DFT results

Calculations on Mg2Cr2Zr2O9 (P-3c1) with PBE+U yield a net spin moment of 0.0 μB per atom.

Calculations on EuPbS2 (R-3m) (-4.5% biaxial (0001) strain at constant perpendicular cell length) with r²SCAN yield a net spin moment of 1.8 μB per atom.

With LDA, we obtain for KCrH3 (Pm-3m) a net spin moment of 0.8 μB per atom.

With LAK, we obtain for Mn3O4 (Fdd2) (-2.4% uniaxial deformation along [001]) a net spin moment of 0.0 μB per atom. In the lab, unstrained Mn3O4 (spinel) shows a saturation moment per atom of 0.264 μB.